Calculated properties

europium yttrium tantalum oxide Eu<sub>2</sub>YTaO<sub>6</sub> in P2<sub>1</sub>/c, no. 14, Eu-151 Mossbauer data
functional: r²SCAN
δ<sub>IS</sub> (Eu, rel. to EuF<sub>3</sub>): -12.2 mm/s
quadrupolar coupling constant at the Eu nucleus: -13.52 mm/s
V<sub>zz</sub>(Eu): -10.8 ×10²¹ V/m²
Eu quadrupolar asymmetry parameter η<sub>Q</sub>: 0.19

YInSn<sub>2</sub> intermetallic in P4/mmm, no. 123
functional: r²SCAN
ε′(633 nm): -18
imaginary part of the dielectric function at 633 nm: 23

LuPS<sub>4</sub> in P-1, no. 2
functional: r²SCAN
r2SCAN band gap without spin-orbit coupling: 2.37 eV

C11H13Cl2N3O8 in P21
functional: r2SCAN+rVV10 shifted to the HSE06 gap
refractive index at 589 nm for light polarized along b: 1.66
refractive index at 589 nm for light polarized at 38° to a: 1.73
n(589 nm) at 22° from c: 1.82

BaAs2 in Pc
functional: r2SCAN+SOC
valence-band spin-splitting energy: 7 meV
conduction-electron spin splitting: 0.00 meV
coefficient α of the linear-in-k spin splitting in the conduction band: 0.12 eV Å

At<sub>2</sub>Cl in C2, no. 5
functional: r2SCAN+rVV10
energy spacing of the two uppermost valence bands: 0.01 eV

EuCu(CO<sub>3</sub>)<sub>2</sub> in C2/c, no. 15
functional: r²SCAN
magnetic polarization J: 0.62 T
spin polarization P at the Fermi energy: 100 %

HgCd2Te2Se in Cmc21
functional: r2SCAN+rVV10
mean Bader basin volume V<sub>Bader</sub> of Hg: 28.7 Å^3
mean Bader basin volume V<sub>Bader</sub> of Cd: 23.8 Å^3
mean Bader basin volume V<sub>Bader</sub> of Te: 42.8 Å^3
mean Bader basin volume V<sub>Bader</sub> of Se: 33.3 Å^3

barium yttrium palladium telluride BaYPdTe<sub>3</sub> in Cmcm, no. 63
functional: r2SCAN+rVV10
interband imaginary permittivity ε″ at 0.5 eV: 13
interband imaginary permittivity ε″ at 0.75 eV: 11
interband imaginary permittivity ε″ at 1 eV: 4.5
interband imaginary permittivity ε″ at 1.25 eV: 2.0
interband imaginary permittivity ε″ at 1.5 eV: 2.4
interband imaginary permittivity ε″ at 2 eV: 3.1

thallium nickel chromium fluoride Tl<sub>2</sub>NiCrF<sub>6</sub> in I4/mmm, no. 139
functional: HSE
maximum absolute local magnetic moment on Cr (atomic-sphere integration): 3.15 μ_B
maximum absolute local magnetic moment on Ni (atomic-sphere integration): 1.75 μ_B

lanthanum rhodium telluride LaRhTe in P3m1, no. 156
functional: r²SCAN
bulk modulus B<sub>0</sub>: 94 GPa

gold bismuth antimonide Au<sub>3</sub>Bi<sub>2</sub>Sb<sub>2</sub> in C2/m, no. 12
functional: r2SCAN+rVV10
density of states at the Fermi energy including spin-orbit interaction: 0.37 per eV per atom